Formula & Space group & Theory & Result \\
\hline
LaNi₂Sb₂ & P4/nmm & r²SCAN & unscreened Drude plasma energy 3.71 eV; smallest principal value of unscreened ħω_p 3.14 eV; position of the lowest plasmon resonance 14.87 eV; fraction of incident sunlight absorbed by an opaque specimen 47 %; luminous transmittance of a 10 nm thick film 30 %; width of the hyperbolic frequency range 0.00 eV \\
CsNa₂NpO₅ & Immm & r²SCAN & cesium 5p occupation number per atom 5.9; centroid of the occupied Cs 5p PDOS (E_VBM = 0) -7.05 eV; neptunium 6d occupation number per atom 1.8; centroid of the occupied Np 6d PDOS (E_VBM = 0) -3.34 eV; neptunium 5f occupation number per atom 3.6; centroid of the occupied Np 5f PDOS (E_VBM = 0) -2.15 eV \\
Rb₂TcO₄ & Pnma & r²SCAN & CBM effective mass 6.10 m₀ \\
CsNaHgCl₄ & P2₁/m & r2SCAN+rVV10 & distance to the convex hull 64 meV per atom; energy of cohesion 2.75 eV per atom; mass density 3.89 g cm⁻³; energy of formation including the spin-orbit interaction -1.622 eV per atom \\
YIr2GaB & Cmcm & r²SCAN & interband imaginary permittivity ε″ at 0.5 eV 55; interband imaginary permittivity ε″ at 0.75 eV 34; interband imaginary permittivity ε″ at 1 eV 19; interband imaginary permittivity ε″ at 1.25 eV 19; interband imaginary permittivity ε″ at 1.5 eV 24; interband imaginary permittivity ε″ at 2 eV 16 \\
ScHfRhCu & F4̄3m & r²SCAN & elastic constant C11 194 GPa; elastic constant C12 118 GPa; elastic constant C44 55.6 GPa \\
CaRuAl₄Si₂ & P4/mmm & r²SCAN & Ru NQCC (absolute value) 67.7 MHz; Ru NQR frequency ν_NQR (highest line) 20.3 MHz; electric field gradient Vzz at Al 2.02 ×10²¹ V/m²; EFG asymmetry parameter η at the Al site 1; Al NQCC (absolute value) 7.17 MHz; Al NQR frequency ν_NQR (highest line) 1.90 MHz \\
LiIO₂F₂ & Cmcm & r²SCAN & volume 13.2 A^3/atom \\
Sr₂AgBi & Fm3̄m & r2SCAN+rVV10 & bulk modulus 36 GPa \\
Ba₂CePoO₆ & R3̄ & r²SCAN & average Bader charge of Ba 1.59 e; average Bader charge of Ce 2.31 e; average Bader charge of Po 2.37 e; average Bader charge of O -1.31 e \\
Mg₈Pt₂In & C2/m & r²SCAN & reflectivity (450 nm) 69 %; reflectivity (550 nm) 75 %; reflectivity (633 nm) 76 %; reflectivity (650 nm) 75 % \\
ZrRh₄Zn₃ & R3̄m & r²SCAN & zirconium 4d occupation number per atom 3.0; occupied Zr 4d band centre relative to EF -3.15 eV; rhodium 4d occupation number per atom 8.6; occupied Rh 4d band centre relative to EF -2.34 eV; zinc 3d occupation number per atom 10; occupied Zn 3d band centre relative to EF -6.92 eV \\